Calculated properties

Q: What does PBE give for 14H-SiC (P3m1) (-1.5% biaxial strain in the (10-10) plane) (remark: doubtful)?
A: The energy relative to the unstrained cell is 8.167 meV/atom.

Task: estimate the PET-OMAD-S (machine-learned potential) result for zinc-blende SiGe ((110) biaxial strain, ε = +2.4%).
Answer: energy relative to the unstrained cell 11.98 meV/atom and mean in-plane stress, positive in tension 3.716 GPa

Q: What does PBEsol give for an ultrathin sheet of SnGeBi₄Te₈ (ε_biax = +2.4% in plane)?
A: The energy relative to the unstrained cell is 7.628 meV/atom and the mean in-plane stress, positive in tension is 2.177 N/m.

Q: What does rigid-ion Morse (force field) give for SnMg₄SiO₈ (F4̄3m, no. 216) (+3% (001) biaxial strain, out-of-plane dimension fixed)?
A: The energy relative to the unstrained cell is 17.26 meV/atom and the mean in-plane stress, positive in tension is 7.745 GPa.

Task: estimate the PBEsol result for an ultrathin sheet of WSSe (ε_biax = -0.8% in plane).
Answer: energy relative to the unstrained cell 2.151 meV/atom and mean in-plane stress, positive in tension -1.394 N/m

Task: estimate the SevenNet-0 (machine-learned potential) result for ZnMnSb₂O₇ (C2, no. 5) (uniaxial [010] strain of -0.8%).
Answer: energy relative to the unstrained cell 0.102 meV/atom and uniaxial stress, positive in tension -0.255 GPa

Q: What does PET-OMat-S (machine-learned potential) give for MgHgPb₃Te₅ (R3m, no. 160) (uniaxial [0001] strain of +1.6%)?
A: The energy relative to the unstrained cell is 0.957 meV/atom and the uniaxial stress, positive in tension is 0.695 GPa.

Task: estimate the PET-OMat-S (machine-learned potential) result for ZnCoSiO₄ (Imma, no. 74) (+2% (100) biaxial strain, out-of-plane dimension fixed).
Answer: energy relative to the unstrained cell 9.560 meV/atom and mean in-plane stress, positive in tension 7.157 GPa

Q: What does PBE give for TiZr₂HfSi₄ (Pm, no. 6) ((001) biaxial strain, ε = -2%)?
A: The energy relative to the unstrained cell is 13.87 meV/atom and the mean in-plane stress, positive in tension is -6.727 GPa.

Q: What does PBE give for GaTa₂Sc₂As (F222, no. 22) ((010) biaxial strain, ε = -0.8%)?
A: The energy relative to the unstrained cell is 1.648 meV/atom and the mean in-plane stress, positive in tension is -1.863 GPa.

Task: estimate the PBEsol result for HfZr2TiO8 (I-4) (+2% uniaxial strain along [110]).
Answer: energy relative to the unstrained cell -0.199 meV/atom and uniaxial stress, positive in tension 0.166 GPa

Q: What does MACE-MPA-0+D3(BJ) (machine-learned potential) give for Zn2PCl (P3m1) (-2.4% biaxial strain in the (0001) plane)?
A: The energy relative to the unstrained cell is 12.15 meV/atom and the mean in-plane stress, positive in tension is -3.766 GPa.

Q: What does MACE-MPA-0 (machine-learned potential) give for Cu₂LiNaSe₂ (P4mm, no. 99) (uniaxial ε_[001] = +3%, ε_⊥ = 0)?
A: The energy relative to the unstrained cell is 1.168 meV/atom and the uniaxial stress, positive in tension is 0.593 GPa.

Q: What does EAM (force field) give for Ni₂Fe₃ (P4/mmm, no. 123) ((001) biaxial strain, ε = +2.4%) (remark: doubtful: it relaxed to a cell whose proportions differ from the given one's by over 8%)?
A: The energy relative to the unstrained cell is 2.910 meV/atom and the mean in-plane stress, positive in tension is 1.714 GPa.

Task: estimate the PET-OMat-S (machine-learned potential) result for CdAg₃ (P6₃/mmc, no. 194) (uniaxial [112̄0] strain of +1%).
Answer: energy relative to the unstrained cell 0.318 meV/atom and uniaxial stress, positive in tension 0.490 GPa

Q: What does GFN1-xTB (tight binding) give for IrNi3Si4 (Pm) (+0.75% biaxial strain in the (010) plane) (remark: doubtful: it relaxed to a cell whose proportions differ from the given one's by over 8%)?
A: The energy relative to the unstrained cell is 0.592 meV/atom and the mean in-plane stress, positive in tension is 1.006 GPa.

Task: estimate the PET-OMat-S (machine-learned potential) result for Ga₂InAs₂Sb (I4̄m2, no. 119) (under +2.4% shear between [110] and [001]).
Answer: energy relative to the unstrained cell 1.823 meV/atom and shear stress 0.886 GPa

Q: What does PET-MAD-S 1.6 (machine-learned potential) give for AlInPSb (P3m1, no. 156) ((112̄0) biaxial strain, ε = -3%)?
A: The energy relative to the unstrained cell is 16.31 meV/atom and the mean in-plane stress, positive in tension is -3.226 GPa.

Q: What does PET-OMAD-S (machine-learned potential) give for TiNaKO₃ (C2/c, no. 15) (uniaxial [010] strain of +1.5%)?
A: The energy relative to the unstrained cell is 0.777 meV/atom and the uniaxial stress, positive in tension is 1.150 GPa.

Task: estimate the PET-OMat-S (machine-learned potential) result for NiCu2Al (P2/m) (+1% biaxial strain in the (001) plane).
Answer: energy relative to the unstrained cell 2.159 meV/atom and mean in-plane stress, positive in tension 2.800 GPa

Task: estimate the MACE-MPA-0+D3(BJ) (machine-learned potential) result for Cu2O (Pn-3m) (+3% uniaxial strain along [111]).
Answer: energy relative to the unstrained cell 0.189 meV/atom and uniaxial stress, positive in tension 0.053 GPa

Task: estimate the CHGNet 0.3.0 (machine-learned potential) result for Fe₆Ta₇ (R3̄m, no. 166) ((0001) biaxial strain, ε = +1.6%).
Answer: energy relative to the unstrained cell 5.403 meV/atom and mean in-plane stress, positive in tension 3.846 GPa

Task: estimate the PBE result for SnSi3Ge4 (P-43m) (+1% biaxial strain in the (001) plane).
Answer: energy relative to the unstrained cell 1.803 meV/atom and mean in-plane stress, positive in tension 1.191 GPa

Q: What does PET-OMAD-S (machine-learned potential) give for Sn₂ZrSr₃O₉ (Cmmm, no. 65) ((010) biaxial strain, ε = -1%)?
A: The energy relative to the unstrained cell is 2.571 meV/atom and the mean in-plane stress, positive in tension is -3.087 GPa.